hexafluoroacetylacetone (enol) adsorbed on bare NiAl(110), undissociated, 1.08 molecules/nm² by r2SCAN+rVV10 → slab deformation energy 0.79 eV, deformation energy of the adsorbate 3.59 eV, adsorbate-surface interaction energy E_int at the adsorbed geometry -5.98 eV, nonlocal correlation contribution to the adsorption energy (dispersion) -0.71 eV
AlEt3 adsorbed on fluorinated monoclinic ZrO2(-111), with 18.0 F per nm², coverage 0.75 per nm², intact by r2SCAN+rVV10 (remark: partly dissociated, with a bond stretched by over 18%; the surface is metastable, as it has a lower form; a bond of the surface opens) → slab deformation energy 1.96 eV, deformation energy of the adsorbate 2.92 eV, adsorbate-surface interaction energy E_int at the adsorbed geometry -6.16 eV, nonlocal correlation contribution to the adsorption energy (dispersion) -0.65 eV
InCl3 adsorbed on bare anatase TiO2(101), coverage 0.86 per nm², intact by r2SCAN+rVV10 → slab deformation energy 0.68 eV, deformation energy of the adsorbate 0.44 eV, adsorbate-surface interaction energy E_int at the adsorbed geometry -3.38 eV, nonlocal correlation contribution to the adsorption energy (dispersion) -0.43 eV, ΔE_ZPE on adsorption 0.03 eV, highest harmonic wavenumber of the adsorbate 377 cm^-1
AlHMe2 adsorbed on bare CoSi2(111), ending in a Si-Co-Si trilayer, undissociated, 0.91 molecules/nm² by r2SCAN+rVV10 (remark: at best metastable, as a reacted form is lower in r2SCAN+rVV10) → slab deformation energy 0.00 eV, deformation energy of the adsorbate 0.00 eV, adsorbate-surface interaction energy E_int at the adsorbed geometry -0.31 eV, nonlocal correlation contribution to the adsorption energy (dispersion) -0.22 eV
BCl3 bound to hydroxylated bixbyite-phase In2O3(111), areal density of bridging OH 3.4/nm², undissociated, 0.56 molecules/nm² by r2SCAN+rVV10 → slab deformation energy 0.78 eV, deformation energy of the adsorbate 2.18 eV, adsorbate-surface interaction energy E_int at the adsorbed geometry -5.45 eV, nonlocal correlation contribution to the adsorption energy (dispersion) -0.39 eV, ΔE_ZPE on adsorption 0.03 eV, highest harmonic wavenumber of the adsorbate 1021 cm^-1
butanal adsorbed on β-Si3N4(0001) with 6.0 NH2 and 6.0 NH per nm², coverage 0.67 per nm², intact by r2SCAN+rVV10 (remark: at best metastable, as a reacted form is lower in r2SCAN+rVV10) → slab deformation energy 0.01 eV, deformation energy of the adsorbate 0.02 eV, adsorbate-surface interaction energy E_int at the adsorbed geometry -0.55 eV, nonlocal correlation contribution to the adsorption energy (dispersion) -0.27 eV
C2H6 adsorbed on α-quartz SiO2(0001) with 9.7 geminal silanols per nm², coverage 0.70 per nm², intact by r2SCAN+rVV10 → slab deformation energy 0.00 eV, deformation energy of the adsorbate 0.00 eV, adsorbate-surface interaction energy E_int at the adsorbed geometry -0.23 eV, nonlocal correlation contribution to the adsorption energy (dispersion) -0.15 eV
Si(OEt)4 adsorbed on bare Mo(110), undissociated, 0.89 molecules/nm² by r2SCAN+rVV10 (remark: partly dissociated, with a bond stretched by over 18%) → slab deformation energy 0.20 eV, deformation energy of the adsorbate 4.14 eV, adsorbate-surface interaction energy E_int at the adsorbed geometry -6.67 eV, nonlocal correlation contribution to the adsorption energy (dispersion) -1.12 eV
GaEt3 adsorbed on TiN(111), with a full layer of O in the places of the next N, coverage 1.08 per nm², intact by r2SCAN+rVV10 (remark: an idealized termination) → slab deformation energy 0.01 eV, deformation energy of the adsorbate 0.04 eV, adsorbate-surface interaction energy E_int at the adsorbed geometry -0.82 eV, nonlocal correlation contribution to the adsorption energy (dispersion) -0.60 eV
C2H5 adsorbed on the hydroxylated α-Al2O3 (0001) surface (15.3 bridging OH nm⁻²), undissociated, 0.73 molecules/nm² by r2SCAN+rVV10 → slab deformation energy 0.01 eV, deformation energy of the adsorbate 0.00 eV, adsorbate-surface interaction energy E_int at the adsorbed geometry -0.31 eV, nonlocal correlation contribution to the adsorption energy (dispersion) -0.15 eV
CF3COOH on Ru(0001) bearing a (2×2) quarter layer of O at hcp sites, undissociated, 0.99 molecules/nm² by r2SCAN+rVV10 → slab deformation energy 0.07 eV, deformation energy of the adsorbate 0.21 eV, adsorbate-surface interaction energy E_int at the adsorbed geometry -1.59 eV, nonlocal correlation contribution to the adsorption energy (dispersion) -0.34 eV
HCl adsorbed on fluorinated MgO(111), with 13.1 bridging F per nm², undissociated, 1.09 molecules/nm² by r2SCAN+rVV10 → slab deformation energy 0.01 eV, deformation energy of the adsorbate 0.00 eV, adsorbate-surface interaction energy E_int at the adsorbed geometry -0.15 eV, nonlocal correlation contribution to the adsorption energy (dispersion) -0.08 eV, ΔE_ZPE on adsorption 0.03 eV, highest harmonic wavenumber of the adsorbate 2917 cm^-1
MoO2Cl2 adsorbed on Si(111) with monolayer CH3 termination of the top Si atoms, undissociated, 0.87 molecules/nm² by r2SCAN+rVV10 (remark: the gap nearly closes, so it's sensitive to the cell and method) → slab deformation energy 0.00 eV, deformation energy of the adsorbate 0.00 eV, adsorbate-surface interaction energy E_int at the adsorbed geometry -0.37 eV, nonlocal correlation contribution to the adsorption energy (dispersion) -0.23 eV, ΔE_ZPE on adsorption 0.00 eV, highest harmonic wavenumber of the adsorbate 1022 cm^-1
H2S adsorption complex on hydroxylated m-HfO2(-111) (2.3 terminal OH/nm², 2.3 bridging OH/nm², 2.3 H2O/nm²), undissociated, 0.76 molecules/nm² by r2SCAN+rVV10 (remark: at best metastable, as a reacted form is lower in r2SCAN+rVV10) → slab deformation energy 0.12 eV, deformation energy of the adsorbate 0.00 eV, adsorbate-surface interaction energy E_int at the adsorbed geometry -0.81 eV, nonlocal correlation contribution to the adsorption energy (dispersion) -0.20 eV, ΔE_ZPE on adsorption 0.08 eV, highest harmonic wavenumber of the adsorbate 2675 cm^-1
hexafluorobutadiene adsorbed on bare C54-TiSi2(001), undissociated, 0.64 molecules/nm² by r2SCAN+rVV10 (remark: the thin slab distorts; the surface is metastable, as it has a lower form; at best metastable, as a reacted form is lower in r2SCAN+rVV10) → slab deformation energy 0.32 eV, deformation energy of the adsorbate 4.59 eV, adsorbate-surface interaction energy E_int at the adsorbed geometry -7.79 eV, nonlocal correlation contribution to the adsorption energy (dispersion) -0.49 eV
PH3 adsorbed on amorphous InGaZnO4 with 6.9 OH per nm², coverage 0.86 per nm², intact by r2SCAN+rVV10 (remark: one small patch, and a learned potential made the glass; the surface is metastable, as it has a lower form) → slab deformation energy 0.17 eV, deformation energy of the adsorbate 0.03 eV, adsorbate-surface interaction energy E_int at the adsorbed geometry -0.70 eV, nonlocal correlation contribution to the adsorption energy (dispersion) -0.21 eV, ΔE_ZPE on adsorption 0.07 eV, highest harmonic wavenumber of the adsorbate 2481 cm^-1
TiCl4 adsorbed on InP(100)-(2×2), ending in P dimers with one H each, coverage 0.72 per nm², intact by r2SCAN+rVV10 → slab deformation energy 0.22 eV, deformation energy of the adsorbate 1.23 eV, adsorbate-surface interaction energy E_int at the adsorbed geometry -2.51 eV, nonlocal correlation contribution to the adsorption energy (dispersion) -0.45 eV, ΔE_ZPE on adsorption 0.01 eV, highest harmonic wavenumber of the adsorbate 469 cm^-1
SiCl4(ads) on Si0.5Ge0.5(100)-(2×1)-Cl, with two Cl per dimer, one on each atom, undissociated, 0.82 molecules/nm² by r2SCAN+rVV10 (remark: one random arrangement of the alloy) → slab deformation energy 0.00 eV, deformation energy of the adsorbate 0.00 eV, adsorbate-surface interaction energy E_int at the adsorbed geometry -0.29 eV, nonlocal correlation contribution to the adsorption energy (dispersion) -0.21 eV, ΔE_ZPE on adsorption 0.01 eV, highest harmonic wavenumber of the adsorbate 614 cm^-1
SiH2Cl2 on GaN(0001) terminated by a 3:1 mix of OH and H2O on the top Ga atoms, undissociated, 0.95 molecules/nm² by r2SCAN+rVV10 (remark: the slab has an unscreened polarization field; the surface is metastable, as it has a lower form; at best metastable, as a reacted form is lower in r2SCAN+rVV10; a bond of the surface opens) → slab deformation energy 1.53 eV, deformation energy of the adsorbate 2.12 eV, adsorbate-surface interaction energy E_int at the adsorbed geometry -4.34 eV, nonlocal correlation contribution to the adsorption energy (dispersion) -0.42 eV, ΔE_ZPE on adsorption 0.08 eV, highest harmonic wavenumber of the adsorbate 2221 cm^-1
SiH4(ads) on bare β-phase Mo2N(001), undissociated, 0.69 molecules/nm² by r2SCAN+rVV10 (remark: the surface is metastable, as it has a lower form; at best metastable, as a reacted form is lower in r2SCAN+rVV10) → slab deformation energy 0.32 eV, deformation energy of the adsorbate 2.33 eV, adsorbate-surface interaction energy E_int at the adsorbed geometry -3.86 eV, nonlocal correlation contribution to the adsorption energy (dispersion) -0.29 eV, ΔE_ZPE on adsorption 0.03 eV, highest harmonic wavenumber of the adsorbate 2195 cm^-1
SiF4 adsorbed on a free monolayer of WSe2, coverage 0.66 per nm², intact by r2SCAN+rVV10 → slab deformation energy 0.00 eV, deformation energy of the adsorbate 0.00 eV, adsorbate-surface interaction energy E_int at the adsorbed geometry -0.25 eV, nonlocal correlation contribution to the adsorption energy (dispersion) -0.17 eV, ΔE_ZPE on adsorption 0.01 eV, highest harmonic wavenumber of the adsorbate 1017 cm^-1
Hf(OMe)4 adsorbed on 4H-SiC(0001), with one OH on each top Si atom, coverage 1.02 per nm², intact by r2SCAN+rVV10 (remark: an idealized termination) → slab deformation energy 0.91 eV, deformation energy of the adsorbate 1.67 eV, adsorbate-surface interaction energy E_int at the adsorbed geometry -4.45 eV, nonlocal correlation contribution to the adsorption energy (dispersion) -0.70 eV
B2H6 adsorbed on the clean AlN(10-10) surface, undissociated, 1.08 molecules/nm² by r2SCAN+rVV10 (remark: at best metastable, as a reacted form is lower in r2SCAN+rVV10) → slab deformation energy 0.05 eV, deformation energy of the adsorbate 0.10 eV, adsorbate-surface interaction energy E_int at the adsorbed geometry -1.05 eV, nonlocal correlation contribution to the adsorption energy (dispersion) -0.23 eV
GaMe3 adsorbed on a free monolayer of h-BN, undissociated, 0.74 molecules/nm² by r2SCAN+rVV10 → slab deformation energy 0.03 eV, deformation energy of the adsorbate 0.04 eV, adsorbate-surface interaction energy E_int at the adsorbed geometry -0.60 eV, nonlocal correlation contribution to the adsorption energy (dispersion) -0.31 eV
C5H5N adsorbed on clean Al(111), undissociated, 0.91 molecules/nm² by r2SCAN+rVV10 → slab deformation energy 0.16 eV, deformation energy of the adsorbate 0.02 eV, adsorbate-surface interaction energy E_int at the adsorbed geometry -1.09 eV, nonlocal correlation contribution to the adsorption energy (dispersion) -0.25 eV
GaMe3 adsorbed on bare bixbyite Y2O3(111), undissociated, 0.52 molecules/nm² by r2SCAN+rVV10 → slab deformation energy 0.21 eV, deformation energy of the adsorbate 0.53 eV, adsorbate-surface interaction energy E_int at the adsorbed geometry -2.93 eV, nonlocal correlation contribution to the adsorption energy (dispersion) -0.40 eV
H2O(ads) on bare β-phase Ga2O3(010), undissociated, 0.73 molecules/nm² by r2SCAN+rVV10 (remark: the surface is metastable, as it has a lower form) → slab deformation energy 0.39 eV, deformation energy of the adsorbate 0.41 eV, adsorbate-surface interaction energy E_int at the adsorbed geometry -2.55 eV, nonlocal correlation contribution to the adsorption energy (dispersion) -0.13 eV, ΔE_ZPE on adsorption 0.06 eV, highest harmonic wavenumber of the adsorbate 3811 cm^-1
ZrCp(NMe2)3 adsorbed on bare Rh(111), coverage 1.01 per nm², intact by r2SCAN+rVV10 → slab deformation energy 0.77 eV, deformation energy of the adsorbate 1.54 eV, adsorbate-surface interaction energy E_int at the adsorbed geometry -6.04 eV, nonlocal correlation contribution to the adsorption energy (dispersion) -1.55 eV
SiH2Cl2 adsorbed on a free monolayer of MoS2, with one top S in 16 missing, coverage 0.72 per nm², intact by r2SCAN+rVV10 → slab deformation energy 0.00 eV, deformation energy of the adsorbate 0.00 eV, adsorbate-surface interaction energy E_int at the adsorbed geometry -0.37 eV, nonlocal correlation contribution to the adsorption energy (dispersion) -0.27 eV, ΔE_ZPE on adsorption 0.01 eV, highest harmonic wavenumber of the adsorbate 2277 cm^-1
atomic O adsorbed on bare RuAl(110), coverage 1.00 per nm² by r2SCAN+rVV10 → slab deformation energy 0.22 eV, adsorbate-surface interaction energy E_int at the adsorbed geometry -6.36 eV, nonlocal correlation contribution to the adsorption energy (dispersion) -0.10 eV, ΔE_ZPE on adsorption 0.08 eV, highest harmonic wavenumber of the adsorbate 649 cm^-1
BuPO3H2 adsorbed on bare W(110), coverage 0.67 per nm², intact by r2SCAN+rVV10 (remark: at best metastable, as a reacted form is lower in r2SCAN+rVV10) → slab deformation energy 0.13 eV, deformation energy of the adsorbate 0.43 eV, adsorbate-surface interaction energy E_int at the adsorbed geometry -2.55 eV, nonlocal correlation contribution to the adsorption energy (dispersion) -0.65 eV
SiH3(NEt2) adsorbed on bare Co(0001), undissociated, 1.19 molecules/nm² by r2SCAN+rVV10 (remark: partly dissociated, with a bond stretched by over 18%; at best metastable, as a reacted form is lower in r2SCAN+rVV10) → slab deformation energy 0.16 eV, deformation energy of the adsorbate 2.08 eV, adsorbate-surface interaction energy E_int at the adsorbed geometry -4.73 eV, nonlocal correlation contribution to the adsorption energy (dispersion) -0.71 eV